## BaCa2S3 (Immm)
DFT-r2SCAN results
E_f: -2.40 eV/atom